Calculated properties

crystal  space group  theory  mean atomic volume [Å³ per atom]
AgScS2  P3m1, #156  DFT-PBEsol  20.1